Relaxed structures from a DFT study of these cases:
- C on O's site with added H near the interface of amorphous SiO2 on amorphous InGaZnO4
- C on O's site near the interface of amorphous SiO2 on amorphous InGaZnO4

They can include metastable forms and reference structures, such as a clean host or a free molecule. Learned potentials proposed many of the starting structures, and made any amorphous part.

A periodic cell (CGa20HIn20O149Si35Zn20, charge +7), relaxed in r2SCAN:
246
Lattice="11 0 0 0 11 0 0 0 26.3236" pbc="T T T"
O 6.84 4.474 0.011
Si 9.373 10.024 0.124
Zn 8.821 1.991 0.254
O 7.718 10.014 0.296
O 4.606 10.187 0.259
O 6.739 1.824 0.435
Zn 0.484 5.694 0.378
O 9.978 0.487 0.536
O 1.611 7.336 0.542
O 1.923 2.345 0.647
Ga 6.223 0.066 0.677
O 4.637 3.6 0.674
O 1.894 10.217 0.76
O 9.586 5.915 0.935
In 5.386 5.733 0.974
O 6.592 7.455 1.1
O 10.07 8.975 1.163
In 0.841 0.793 1.603
In 8.607 7.516 1.644
O 9.18 3.123 1.815
Zn 2.91 3.606 1.841
Ga 0.965 8.618 1.831
O 1.096 4.663 2.074
Zn 4.449 9.53 2.534
O 6.014 10.826 2.482
O 4.145 5.511 2.646
Ga 10.699 3.586 2.686
O 2.675 8.556 2.838
Zn 7.84 2.392 2.865
O 0.006 7.466 3.098
O 0.552 10.237 3.178
O 0.52 2.033 3.29
O 3.469 0.061 3.4
O 8.091 8.494 3.44
O 6.162 2.848 3.51
Zn 0.895 5.866 3.615
Zn 7.482 10.296 3.642
O 3.478 2.985 3.652
Ga 5.146 4.39 3.749
O 6.753 5.519 3.676
Zn 3.602 7.08 3.737
O 8.569 0.93 3.955
In 5.05 1.185 3.983
Ga 2.179 9.995 4.087
O 10.263 4.478 4.313
O 5.056 8.317 4.31
Zn 6.721 7.36 4.388
In 9.832 8.23 4.61
In 10.607 0.62 4.652
In 8.254 4.834 4.9
Ga 2.529 2.237 5.042
O 2.236 6.247 4.984
O 6.33 10.945 5.239
O 1.653 0.661 5.436
O 4.711 4.799 5.536
O 8.449 6.831 5.62
O 2.295 9.104 5.687
O 9.719 9.975 5.723
Zn 5.199 9.413 5.95
In 7.9 1.099 6.042
O 4.266 1.874 6.002
O 7.177 3.28 6.095
Zn 10.755 3.598 6.085
O 1.72 3.536 6.205
O 9.887 1.867 6.302
Ga 2.977 5.028 6.265
O 10.913 7.441 6.343
Ga 1.746 7.547 6.45
Ga 5.276 3.387 6.621
O 9.233 4.678 6.961
O 6.404 8.309 7.114
Ga 9.575 6.495 7.198
In 2.132 10.555 7.266
Zn 10.474 9.335 7.424
O 2.675 6.379 7.526
O 4.271 10.238 7.471
Ga 7.763 3.86 7.848
O 3.731 3.991 7.758
O 7.769 0.079 7.939
Ga 4.586 1.004 7.864
O 5.91 2.328 8.095
Zn 5.807 6.836 8.113
Ga 7.523 9.254 8.185
O 0.246 10.917 8.193
Zn 10.221 1.546 8.281
O 9.033 8.052 8.345
O 1.478 8.652 8.259
O 2.779 1.286 8.403
Ga 2.242 3.051 8.401
O 6.335 5.015 8.352
O 0.446 3.128 8.845
O 8.508 2.568 8.9
O 10.405 5.918 8.993
Ga 7.106 1.253 9.316
In 2.53 7.231 9.436
Zn 4.731 4.341 9.451
O 4.652 7.707 9.495
O 5.228 0.669 9.724
Ga 10.558 4.261 10.013
Ga 9.326 7.063 9.957
O 7.119 9.299 9.981
Zn 0.932 9.835 9.957
In 4.975 9.671 10.055
O 3.21 3.187 10.17
O 8.503 5.396 10.552
O 3.648 5.707 10.583
O 2.841 10.187 10.554
In 3.134 1.22 10.748
O 10.436 10.875 10.687
C 7.275 5.373 10.949
O 6.689 6.505 11.049
O 7.675 0.934 11.067
O 1.551 8.13 11.101
O 6.694 4.273 11.201
O 0.656 5.09 11.304
In 8.606 10.008 11.341
Ga 4.868 6.877 11.354
O 9.875 2.968 11.488
Zn 2.518 4.364 11.51
O 9.522 7.948 11.489
Ga 10.734 1.258 11.871
O 4.858 8.658 12.048
O 1.483 1.826 12.108
In 7.781 2.665 12.177
In 0.42 7.058 12.446
O 3.968 0.49 12.512
In 2.837 9.336 12.701
Zn 0.087 4.033 12.878
O 5.809 2.592 13.037
O 9.927 0.105 13.241
O 4.609 6.075 13.159
O 7.711 9.416 13.198
O 2.518 4.476 13.436
Si 5.011 1.227 13.485
O 10.246 5.694 13.588
O 2.252 7.188 13.587
Zn 8.794 7.916 13.611
H 5.309 6.633 13.717
Ga 5.827 9.204 13.664
O 10.644 8.534 13.788
O 1.427 10.508 13.819
O 6.079 0.103 13.911
Si 3.119 5.891 13.961
O 8.357 2.13 14.139
Si 10.885 10.082 14.149
In 1.927 1.654 14.242
O 10.968 2.665 14.185
Zn 7.99 0.181 14.283
O 6.257 7.484 14.331
O 4.09 9.34 14.527
O 4.068 1.922 14.65
In 5.139 3.698 14.857
Si 9.599 2.656 15.084
O 6.607 4.995 15.052
Si 9.806 5.617 15.161
O 8.563 6.725 15.217
O 9.232 4.165 15.505
O 3.659 5.599 15.491
Si 6.913 6.505 15.466
O 10.357 10.277 15.665
O 0.033 5.947 16.113
O 1.782 1.88 16.22
Si 4.066 9.635 16.155
O 9.752 1.715 16.367
O 5.454 10.422 16.422
O 7.93 10.915 16.429
O 2.794 10.487 16.617
Si 9.545 0.159 16.756
O 4.425 3.727 16.948
O 6.547 6.979 16.942
O 4.216 8.261 16.971
Si 3.543 5.139 17.098
Si 6.531 0.198 17.308
Si 2.385 0.909 17.34
O 6.199 1.802 17.271
O 2.019 4.926 17.494
Si 0.525 5.589 17.625
Si 5.263 7.399 17.864
Si 4.924 2.519 18.012
O 3.723 1.476 18.087
O 4.393 6.041 18.108
O 9.899 10.766 18.247
O 0.615 7.017 18.34
O 10.518 4.572 18.357
O 1.311 0.696 18.506
O 6.596 10.654 18.815
Si 10.866 0.688 19.209
O 10.07 2.092 19.226
O 5.87 8.134 19.161
O 5.364 3.203 19.383
O 2.649 8.107 19.618
Si 10.309 3.619 19.667
Si 1.191 7.417 19.788
Si 5.946 9.608 19.897
O 4.404 9.956 20.24
O 3.142 4.1 20.378
O 0.663 3.574 20.527
O 0.207 8.465 20.512
O 9.071 4.156 20.582
O 0.061 0.082 20.672
Si 4.709 3.921 20.689
O 1.356 6.083 20.671
O 5.313 5.41 20.91
Si 3.367 8.879 20.858
Si 1.768 4.583 21.07
O 6.733 9.67 21.296
Si 0.626 9.759 21.403
O 2.229 9.703 21.657
O 4.089 7.725 21.769
O 4.926 3.017 22.008
Si 4.995 6.434 22.128
Si 8.792 3.968 22.164
O 7.498 3.065 22.465
O 6.427 6.983 22.615
O 1.896 4.541 22.679
O 6.103 0.828 22.775
O 10.158 3.385 22.814
O 10.928 9.716 22.841
Si 6.795 10.369 22.781
Si 6.096 2.419 22.949
O 8.899 8.027 22.86
O 8.548 5.384 22.978
O 8.384 10.598 23.072
Si 7.889 6.848 23.242
O 4.299 5.537 23.323
Si 9.466 9.452 23.407
Si 2.885 4.937 23.874
O 6.114 9.512 23.972
Si 10.547 3.325 24.375
O 5.768 2.8 24.518
O 0.692 2.212 24.658
O 2.278 6.184 24.746
O 2.955 3.575 24.803
O 7.682 6.865 24.877
O 9.69 9.431 25.009
O 9.069 3.027 25.066
O 10.852 4.769 25.089
O 2.838 8.946 25.07
O 2.915 0.775 25.157
Si 2.171 2.243 25.337
In 6.148 8.276 25.528
In 8.695 5.107 25.577
Si 2.761 7.424 25.67
Si 3.057 10.331 25.911
Si 5.913 3.135 26.085
O 4.329 7.12 26.088

A periodic cell (CGa20HIn20O149Si35Zn20, charge +7), relaxed in r2SCAN:
246
Lattice="11 0 0 0 11 0 0 0 26.3236" pbc="T T T"
Si 9.431 9.996 0.041
Zn 8.72 1.839 0.18
O 6.717 4.389 0.175
O 7.787 9.923 0.267
O 4.436 10.177 0.301
O 6.644 1.702 0.389
Zn 0.393 5.694 0.426
O 9.971 0.456 0.523
Ga 6.183 10.881 0.538
O 1.779 2.264 0.614
O 1.576 7.268 0.553
O 4.509 3.5 0.724
O 1.771 10.135 0.722
O 6.452 7.407 0.924
In 5.255 5.682 1.049
O 10.099 8.896 1.042
O 9.525 5.933 1.123
In 8.445 7.618 1.436
In 0.793 0.724 1.635
O 9.07 3.141 1.651
Zn 2.786 3.514 1.806
Ga 0.95 8.575 1.811
O 1.025 4.597 2.045
Zn 4.319 9.563 2.378
O 5.959 10.761 2.374
Ga 10.578 3.551 2.601
Zn 7.739 2.376 2.731
O 4.001 5.489 2.673
O 2.64 8.556 2.825
O 0.084 7.433 3.09
O 0.396 2.014 3.242
O 0.476 10.188 3.184
O 3.356 0.072 3.312
O 8.02 8.486 3.292
O 6.107 2.827 3.507
Zn 7.441 10.298 3.545
O 3.431 2.939 3.595
O 6.589 5.486 3.629
Zn 0.888 5.791 3.587
O 8.509 0.963 3.844
Ga 4.991 4.325 3.762
Zn 3.546 7.09 3.755
In 4.982 1.138 3.893
Ga 2.123 9.985 4.095
O 10.128 4.435 4.211
Zn 6.683 7.351 4.306
O 5.015 8.284 4.256
In 9.787 8.228 4.429
In 10.539 0.609 4.63
In 8.121 4.763 4.784
Ga 2.482 2.207 5.009
O 2.189 6.21 4.995
O 6.277 10.927 5.136
O 1.598 0.627 5.377
O 8.441 6.79 5.413
O 9.483 9.964 5.532
O 4.618 4.705 5.575
O 2.19 9.065 5.689
In 7.83 1.075 5.927
Zn 10.701 3.583 5.947
Zn 5.156 9.385 5.851
O 4.16 1.796 5.96
O 1.635 3.552 6.02
O 7.072 3.229 6.105
O 9.783 1.892 6.246
Ga 2.883 4.964 6.308
O 10.869 7.524 6.303
Ga 1.708 7.478 6.41
Ga 5.169 3.235 6.593
O 9.139 4.659 6.831
Ga 9.501 6.472 6.987
O 6.418 8.274 6.962
Zn 10.322 9.346 7.195
O 4.19 10.217 7.286
In 2.09 10.522 7.269
O 2.598 6.355 7.564
O 7.756 0.048 7.844
O 3.635 3.915 7.797
Ga 7.723 3.855 7.801
O 0.134 10.896 7.821
Ga 4.596 0.824 7.978
O 5.799 2.252 8.122
Zn 5.862 6.857 8.084
O 8.971 7.98 8.132
Ga 7.479 9.227 8.064
Zn 10.226 1.53 8.186
O 6.389 5.042 8.446
O 1.565 8.707 8.452
O 2.831 1.114 8.666
Ga 2.361 2.893 8.658
O 0.546 3.043 8.845
O 10.362 5.819 8.823
O 8.435 2.596 8.932
Ga 7.126 1.169 9.247
Zn 4.759 4.422 9.384
O 4.787 7.814 9.363
In 2.791 7.329 9.463
O 5.391 0.436 9.731
Ga 9.417 7.098 9.728
Ga 10.748 4.334 9.897
O 7.329 9.161 9.915
Zn 0.741 9.46 10.037
O 3.433 3.168 10.302
O 10.576 10.96 10.353
In 5.299 9.466 10.46
O 8.645 5.661 10.732
O 3.841 5.756 10.687
O 7.902 0.847 10.947
O 10.127 8.216 10.919
In 3.427 1.185 10.984
O 0.781 5.201 11.213
C 7.465 5.603 11.223
O 1.834 8.193 11.242
In 8.845 9.939 11.167
O 10.1 3.068 11.308
O 6.761 6.65 11.319
O 3.483 10.193 11.267
Ga 10.906 1.312 11.518
Zn 2.607 4.41 11.532
O 6.985 4.484 11.605
In 8.086 2.717 11.763
O 1.567 1.864 11.915
Ga 4.986 6.544 11.923
H 5.524 3.221 12.132
O 5.891 2.327 12.186
In 0.445 7.098 12.361
O 5.047 8.341 12.409
O 10.126 0.205 12.913
Zn 0.17 4.149 12.864
In 2.925 9.127 12.994
O 7.897 9.435 13.002
O 3.78 1.329 13.143
O 4.493 5.457 13.352
O 2.191 4.35 13.495
O 6.127 0.125 13.574
Si 5.308 1.512 13.57
O 10.284 5.786 13.599
O 2.306 7.044 13.644
O 10.713 8.637 13.613
Zn 8.099 0.294 13.665
O 8.396 2.191 13.816
Ga 6.002 9.239 13.814
Si 10.934 10.201 13.948
O 1.495 10.582 13.931
In 1.94 1.808 14.058
O 10.975 2.709 14.131
Si 3 5.654 14.074
Zn 8.911 8.488 14.414
O 4.24 9.405 14.672
O 5.586 2.407 14.838
O 6.768 5.769 14.819
Si 9.541 2.688 14.9
In 5.474 4.338 15.122
O 6.984 8.396 15.146
Si 9.896 5.601 15.178
O 9.117 4.189 15.337
O 9.929 10.278 15.281
O 3.513 5.513 15.64
O 8.91 6.851 15.668
Si 7.224 6.928 15.806
O 2.596 2.134 15.905
O 0.229 5.586 16.068
O 9.642 1.699 16.155
Si 4.216 9.821 16.279
O 5.479 10.807 16.456
Si 9.495 0.159 16.632
O 2.887 10.615 16.726
O 7.95 10.844 16.866
O 4.69 3.916 17.124
O 4.485 8.489 17.132
Si 2.678 1.183 17.198
Si 3.535 5.119 17.266
O 6.606 6.854 17.276
Si 6.555 0.296 17.556
Si 0.568 5.367 17.649
O 6.471 1.922 17.667
O 2.069 4.705 17.712
O 10.4 10.708 17.851
O 1.377 1.339 18.11
Si 5.288 7.444 18.064
O 3.917 1.635 18.154
Si 5.133 2.67 18.179
O 4.243 6.205 18.193
O 10.49 4.395 18.334
O 0.614 6.839 18.296
Si 0.123 0.735 18.902
O 6.342 10.632 19.008
O 10.034 1.903 19.162
O 5.806 8.09 19.441
O 5.399 3.386 19.572
Si 10.269 3.428 19.636
Si 1.036 7.283 19.795
O 2.54 7.899 19.788
Si 5.743 9.595 20.105
O 0.563 10.988 20.233
O 0.037 8.405 20.38
O 4.175 9.858 20.402
O 0.637 3.412 20.501
O 8.985 3.924 20.487
O 3.101 4.305 20.46
O 1.018 5.967 20.726
Si 4.647 4.05 20.834
Si 3.193 8.733 21.024
Si 1.628 4.522 21.098
O 5.349 5.493 21.136
Si 0.514 9.719 21.218
O 6.493 9.67 21.529
O 1.994 9.442 21.831
O 3.99 7.694 21.998
O 4.758 3.081 22.112
Si 8.652 3.976 22.067
Si 4.899 6.425 22.371
O 10.518 10.011 22.423
O 7.359 3.101 22.48
O 8.371 5.514 22.523
O 1.751 4.446 22.703
O 10.011 3.505 22.819
O 5.881 0.892 22.862
O 8.697 8.134 22.909
Si 5.958 2.484 23.015
Si 6.568 10.444 22.969
O 6.236 7.016 23.13
Si 7.889 6.808 23.302
Si 9.303 9.584 23.346
O 8.143 10.696 23.266
O 4.152 5.449 23.44
Si 2.711 4.856 23.916
O 5.923 9.684 24.257
Si 10.394 3.311 24.37
O 0.539 2.179 24.592
O 5.669 2.875 24.574
O 2.072 6.138 24.709
O 2.803 3.506 24.838
O 7.895 6.674 24.935
O 9.832 9.561 24.879
O 8.916 2.956 25.03
O 2.757 8.867 25.044
O 2.741 0.694 25.103
O 10.709 4.691 25.199
Si 2.002 2.16 25.31
In 5.996 7.954 25.269
Si 2.648 7.342 25.63
In 8.634 4.911 25.915
Si 2.938 10.266 25.881
O 4.209 6.945 25.987
Si 5.799 3.058 26.162

A periodic cell (CGa20HIn20O149Si35Zn20, charge +7), relaxed in r2SCAN:
246
Lattice="11 0 0 0 11 0 0 0 26.3236" pbc="T T T"
Si 9.389 10.012 0.099
Zn 8.835 2.015 0.218
O 7.736 10.002 0.305
O 4.654 10.219 0.32
O 6.791 1.843 0.379
Zn 0.568 5.729 0.392
O 9.975 0.497 0.454
O 1.691 7.367 0.499
Ga 6.276 0.103 0.669
O 2.012 2.367 0.654
O 4.696 3.6 0.656
O 1.946 10.258 0.743
In 5.449 5.728 0.939
O 9.664 5.972 0.936
O 6.658 7.456 1.137
O 10.137 9.014 1.151
In 0.812 0.837 1.496
O 9.267 3.224 1.716
In 8.682 7.54 1.71
Ga 1.057 8.652 1.768
Zn 2.999 3.618 1.89
O 1.219 4.74 2.095
O 6.111 10.931 2.489
Ga 10.787 3.666 2.614
Zn 4.672 9.467 2.557
O 4.277 5.457 2.667
Zn 7.998 2.504 2.847
O 2.792 8.594 2.771
O 0.535 2.075 3.149
O 0.137 7.518 3.058
O 0.687 10.329 3.134
O 6.337 2.956 3.533
O 8.271 8.634 3.459
O 3.561 2.817 3.647
Zn 7.65 10.435 3.622
O 6.979 5.602 3.675
Zn 0.957 5.912 3.714
Zn 3.666 7.062 3.659
Ga 5.42 4.534 3.798
O 8.727 1.058 3.933
In 5.166 1.329 3.952
Ga 2.278 9.963 4.028
O 3.927 10.697 4.036
O 5.197 8.231 4.157
O 10.383 4.513 4.28
Zn 6.909 7.466 4.446
In 10.762 0.745 4.609
In 10.078 8.384 4.595
In 8.403 4.863 4.964
O 2.413 6.268 4.998
O 6.51 0.145 5.231
Ga 2.753 2.342 5.219
O 1.733 0.853 5.463
Zn 5.198 9.688 5.501
O 4.912 4.766 5.576
O 8.475 6.94 5.554
O 1.825 9.175 5.6
O 9.85 10.099 5.707
In 8.082 1.258 6.032
O 4.453 1.994 6.113
Zn 10.958 3.753 6.08
O 0.053 7.088 6.084
O 10.079 2.002 6.277
O 7.422 3.334 6.26
O 1.921 3.674 6.337
Ga 3.257 5.199 6.325
Ga 1.736 7.611 6.497
Ga 5.55 3.495 6.854
O 9.512 4.88 6.961
O 6.317 8.545 6.956
Ga 9.56 6.741 7.054
O 4.047 10.208 7.081
In 1.967 10.604 7.192
O 3.158 6.781 7.425
H 6.424 5.862 7.601
Zn 4.569 8.226 7.647
Zn 9.868 9.809 7.635
Ga 4.65 0.886 7.736
O 8.152 0.051 7.938
O 3.86 4.162 7.882
Ga 8.179 4.196 8.09
O 6.454 5.004 8.052
Zn 10.392 1.716 8.236
O 0.255 0 8.288
O 5.915 2.235 8.277
O 1.466 8.622 8.266
Ga 7.005 9.556 8.289
Ga 2.321 3.146 8.383
O 9.286 7.977 8.357
O 2.895 1.308 8.463
O 0.477 3.296 8.842
O 8.694 2.642 8.926
O 5.792 10.875 9.036
Ga 7.299 1.319 9.231
O 8.943 5.368 9.536
Zn 4.678 4.458 9.627
In 2.548 7.415 9.576
O 4.474 8.188 9.553
Ga 8.52 7.231 9.962
O 7.397 8.838 9.965
Zn 0.828 9.779 9.969
Ga 10.316 4.128 10.122
O 3.037 3.3 10.206
O 3.582 5.901 10.623
In 4.802 9.922 10.594
O 6.261 4.09 10.708
O 10.342 10.79 10.708
In 2.789 1.333 10.755
O 2.66 10.266 10.846
O 7.615 0.927 11.022
O 6.515 6.292 11.124
O 0.455 5.168 11.163
O 1.337 8.151 11.169
C 6.854 5.032 11.342
Zn 2.321 4.569 11.43
In 8.561 9.962 11.432
O 9.907 2.861 11.555
O 9.204 7.729 11.58
O 4.617 0.827 11.681
Ga 4.81 6.746 11.77
Ga 10.656 1.131 11.937
O 1.372 1.711 12.213
In 7.855 2.647 12.244
O 7.774 4.785 12.163
O 4.687 8.559 12.248
In 0.081 6.979 12.352
In 2.536 9.055 12.878
Zn 0.112 3.979 12.981
O 5.95 2.695 13.109
O 9.826 0.021 13.242
Si 5.029 1.352 13.166
O 4.343 5.644 13.209
O 7.538 9.526 13.227
O 2.066 4.434 13.374
O 2.059 7.082 13.55
Zn 8.466 7.824 13.599
O 10.208 5.571 13.651
O 10.417 8.459 13.768
Ga 5.675 9.166 13.829
O 5.768 0.123 13.895
Si 2.857 5.743 13.949
O 1.282 10.403 13.917
O 3.812 2.036 14.031
O 8.297 1.993 14.216
O 10.866 2.531 14.246
Si 10.714 9.978 14.181
In 1.77 1.559 14.348
O 6.394 7.501 14.268
Zn 7.717 0.161 14.371
In 4.979 3.847 14.634
O 3.914 9.257 14.619
Si 9.512 2.557 15.161
Si 9.733 5.527 15.207
O 6.449 4.986 15.291
O 8.511 6.633 15.296
O 9.152 4.07 15.55
O 3.346 5.454 15.485
Si 6.84 6.505 15.492
O 10.244 10.188 15.707
O 10.99 5.828 16.146
Si 3.93 9.589 16.243
O 1.895 1.972 16.282
O 5.375 10.311 16.427
O 9.692 1.63 16.455
O 7.836 10.833 16.454
O 2.705 10.518 16.676
Si 9.45 0.071 16.802
O 4.33 3.61 16.841
O 6.437 7.149 16.901
Si 3.443 5.01 17.082
O 4.025 8.24 17.097
Si 6.438 0.104 17.332
O 6.127 1.7 17.274
Si 2.348 0.943 17.42
O 1.958 4.825 17.624
Si 0.469 5.507 17.664
Si 5.152 7.357 17.875
Si 4.882 2.492 17.971
O 4.37 5.932 18.01
O 3.687 1.45 18.198
O 9.814 10.7 18.298
O 10.447 4.499 18.387
O 0.556 6.948 18.364
O 1.201 0.736 18.504
O 6.532 10.547 18.826
Si 10.775 0.65 19.241
O 5.753 8.037 19.213
O 9.962 2.039 19.312
O 5.348 3.255 19.293
Si 10.278 3.565 19.707
O 2.606 8.019 19.657
Si 1.136 7.347 19.811
Si 5.875 9.521 19.918
O 4.342 9.91 20.25
O 3.144 4.084 20.393
O 0.669 3.495 20.516
O 0.167 8.412 20.533
Si 4.725 3.927 20.636
O 9.082 4.161 20.637
O 0.031 0.028 20.686
O 1.286 6.015 20.7
O 5.316 5.422 20.86
Si 3.326 8.819 20.876
Si 1.754 4.525 21.075
O 6.674 9.605 21.311
Si 0.598 9.707 21.414
O 2.196 9.647 21.676
O 4.081 7.697 21.798
O 5.005 3.009 21.933
Si 5.011 6.411 22.105
Si 8.831 3.939 22.213
O 7.568 2.992 22.501
O 6.442 6.948 22.608
O 1.905 4.5 22.688
O 6.094 0.802 22.76
O 10.23 3.398 22.831
O 8.903 7.985 22.829
Si 6.771 10.337 22.776
Si 6.126 2.396 22.918
O 10.917 9.684 22.861
O 8.555 5.342 23.042
O 8.368 10.554 23.044
Si 7.896 6.816 23.247
O 4.339 5.484 23.285
Si 9.446 9.41 23.39
Si 2.916 4.938 23.85
O 6.105 9.512 23.999
Si 10.624 3.349 24.391
O 5.773 2.797 24.479
O 0.756 2.223 24.69
O 2.347 6.226 24.691
O 3.009 3.604 24.809
O 7.711 6.87 24.883
O 9.646 9.371 24.996
O 9.135 3.069 25.058
O 10.938 4.788 25.114
O 2.932 8.98 25.062
O 3 0.803 25.159
Si 2.247 2.268 25.347
In 8.769 5.134 25.595
Si 2.842 7.446 25.63
In 6.237 8.29 25.56
Si 3.131 10.359 25.912
Si 5.952 3.148 26.037
O 4.399 7.127 26.075
O 6.886 4.483 26.279

A periodic cell (CGa20HIn20O149Si35Zn20, charge +7), relaxed in r2SCAN:
246
Lattice="11 0 0 0 11 0 0 0 26.3236" pbc="T T T"
Si 9.393 9.989 0.111
Zn 8.852 2.005 0.238
O 4.679 10.198 0.224
O 7.737 9.991 0.285
O 6.794 1.835 0.385
Zn 0.548 5.728 0.398
O 9.982 0.475 0.471
O 1.655 7.376 0.506
Ga 6.271 0.092 0.633
O 2.014 2.362 0.629
O 4.682 3.593 0.631
O 1.982 10.245 0.733
In 5.425 5.723 0.92
O 9.645 5.974 0.952
O 6.62 7.463 1.158
O 10.104 8.989 1.187
In 0.846 0.817 1.473
O 9.286 3.223 1.734
In 8.641 7.515 1.762
Ga 1.032 8.639 1.807
Zn 3.019 3.588 1.875
O 1.239 4.732 2.087
O 6.094 10.862 2.447
Ga 10.821 3.646 2.613
Zn 4.703 9.382 2.581
O 4.309 5.419 2.676
O 2.807 8.54 2.776
Zn 8.017 2.481 2.858
O 0.564 2.052 3.133
O 0.131 7.508 3.123
O 0.735 10.303 3.099
O 6.317 2.927 3.44
O 8.26 8.557 3.542
O 3.55 2.721 3.599
Zn 7.654 10.368 3.553
O 7.026 5.606 3.749
Zn 0.994 5.901 3.705
Zn 3.686 7.013 3.674
Ga 5.488 4.529 3.791
O 8.751 0.987 3.861
In 5.174 1.284 3.9
Ga 2.294 9.9 4.036
O 3.939 10.641 4.042
O 5.213 8.163 4.179
O 10.455 4.485 4.301
In 10.791 0.705 4.564
Zn 6.921 7.452 4.659
In 10.053 8.287 4.709
In 8.498 4.878 4.964
O 2.419 6.258 5.015
O 6.513 0.086 5.161
Ga 2.766 2.286 5.18
O 1.735 0.813 5.458
Zn 5.195 9.656 5.483
O 4.899 4.7 5.551
O 1.765 9.138 5.606
O 8.53 6.879 5.698
O 9.842 10.111 5.671
In 8.139 1.087 5.963
O 4.451 1.919 6.099
O 7.389 3.171 6.124
Zn 0.006 3.681 6.088
O 0.055 7.041 6.203
O 10.09 1.952 6.277
O 1.985 3.63 6.311
Ga 3.266 5.181 6.318
Ga 1.737 7.593 6.554
Ga 5.502 3.408 6.811
O 6.309 8.481 6.893
O 9.472 4.744 7
O 4.036 10.149 7.051
In 1.98 10.58 7.191
Ga 9.637 6.661 7.28
H 6.549 5.715 7.543
O 3.145 6.734 7.462
Zn 4.583 8.208 7.642
Zn 9.939 9.904 7.603
Ga 4.694 0.792 7.723
Ga 8.09 3.813 7.795
O 3.92 4.145 7.898
O 8.165 10.995 7.882
O 6.514 4.847 7.972
O 8.972 8.248 8.177
Ga 7.191 9.359 8.236
O 0.307 0.051 8.318
Zn 10.379 1.729 8.285
O 5.92 2.189 8.271
Ga 2.437 3.086 8.341
O 1.511 8.643 8.317
O 2.949 1.264 8.468
O 0.595 3.351 8.713
O 8.663 2.524 8.911
O 5.835 10.776 8.956
O 10.266 6.28 9.077
Ga 7.28 1.171 9.183
O 4.519 8.132 9.534
In 2.603 7.395 9.628
Zn 4.702 4.37 9.691
Ga 10.847 4.691 9.697
Ga 8.772 7.427 9.932
Zn 0.866 9.773 10.008
O 8.049 5.634 10.091
O 7.389 8.88 10.06
O 3.08 3.257 10.234
In 4.947 9.833 10.585
In 2.816 1.263 10.742
O 3.648 5.851 10.715
O 10.378 10.804 10.731
O 6.413 4.29 10.752
C 6.985 5.443 10.775
O 2.737 10.21 10.855
O 7.566 0.844 10.998
O 1.389 8.134 11.21
O 0.595 5.121 11.279
O 6.548 6.417 11.483
In 8.589 9.979 11.496
O 4.671 0.799 11.635
Zn 2.458 4.456 11.6
O 9.342 7.859 11.611
O 9.807 2.83 11.653
Ga 10.637 1.159 11.963
Ga 4.787 6.661 11.976
O 1.377 1.738 12.175
In 7.839 2.574 12.16
O 4.686 8.519 12.293
In 0.139 7 12.423
Zn 10.987 3.95 12.9
In 2.571 9.073 12.886
O 5.981 2.731 13.004
Si 5.073 1.365 13.102
O 4.257 5.517 13.327
O 7.543 9.506 13.304
O 9.832 10.995 13.268
O 1.978 4.385 13.512
O 10.108 5.579 13.61
O 2.067 7.064 13.594
Zn 8.544 7.901 13.724
O 5.787 0.153 13.88
O 10.483 8.457 13.878
Ga 5.674 9.176 13.866
O 1.314 10.442 13.914
O 3.86 2.08 13.959
Si 2.773 5.699 14.074
O 8.269 2 14.211
Si 10.762 10.002 14.224
In 1.787 1.648 14.3
O 10.853 2.535 14.259
Zn 7.723 0.167 14.407
O 6.32 7.505 14.357
In 4.99 3.822 14.65
O 3.91 9.294 14.637
Si 9.489 2.559 15.153
O 6.507 4.955 15.186
Si 9.716 5.521 15.198
O 8.503 6.645 15.325
O 9.127 4.073 15.542
Si 6.825 6.475 15.513
O 3.286 5.514 15.6
O 10.297 10.237 15.747
O 0.002 5.794 16.113
O 1.993 1.959 16.239
Si 3.942 9.585 16.268
O 5.387 10.321 16.426
O 9.665 1.661 16.47
O 7.851 10.829 16.47
Si 9.462 0.099 16.826
O 2.715 10.481 16.755
O 4.344 3.632 16.867
O 6.43 6.988 16.973
O 4.079 8.215 17.079
Si 3.408 5 17.157
Si 6.449 0.108 17.341
O 6.136 1.705 17.279
Si 2.367 0.945 17.418
O 1.919 4.76 17.675
Si 0.453 5.496 17.656
Si 5.147 7.316 17.916
Si 4.894 2.494 17.986
O 4.301 5.932 18.107
O 3.697 1.455 18.212
O 0.579 6.953 18.319
O 9.812 10.734 18.326
O 10.389 4.536 18.386
O 1.176 0.819 18.467
O 6.539 10.547 18.83
O 5.763 8.036 19.225
Si 10.778 0.695 19.251
O 9.941 2.07 19.339
O 5.358 3.248 19.312
O 2.618 8.059 19.62
Si 10.247 3.605 19.715
Si 1.153 7.374 19.766
Si 5.89 9.521 19.928
O 4.361 9.918 20.266
O 3.139 4.069 20.396
O 0.648 3.547 20.504
O 0.175 8.438 20.479
O 0.072 0.06 20.682
Si 4.719 3.916 20.652
O 9.06 4.2 20.655
O 1.319 6.05 20.664
O 5.312 5.408 20.875
Si 3.331 8.826 20.867
Si 1.753 4.554 21.06
O 6.704 9.607 21.31
Si 0.602 9.715 21.394
O 2.197 9.642 21.67
O 4.072 7.688 21.777
O 4.99 2.995 21.948
Si 5.004 6.41 22.109
Si 8.813 3.951 22.228
O 7.556 2.992 22.494
O 6.436 6.948 22.602
O 1.888 4.54 22.673
O 6.102 0.792 22.765
O 10.213 3.404 22.837
O 10.91 9.67 22.832
Si 6.781 10.327 22.782
Si 6.123 2.385 22.923
O 8.9 7.973 22.858
O 8.53 5.338 23.081
O 8.373 10.544 23.077
O 4.325 5.497 23.295
Si 7.874 6.819 23.272
Si 9.456 9.399 23.406
Si 2.9 4.943 23.847
O 6.101 9.483 23.978
Si 10.604 3.344 24.398
O 5.779 2.789 24.483
O 0.739 2.218 24.68
O 2.324 6.209 24.714
O 2.998 3.59 24.775
O 7.673 6.873 24.905
O 2.905 8.963 25.035
O 9.696 9.364 25.009
O 2.984 0.792 25.124
O 9.12 3.058 25.071
O 10.918 4.782 25.124
Si 2.238 2.258 25.321
In 8.756 5.137 25.604
Si 2.809 7.445 25.639
In 6.201 8.307 25.578
Si 3.133 10.346 25.875
Si 5.956 3.138 26.041
O 4.366 7.132 26.09
O 6.883 4.476 26.296
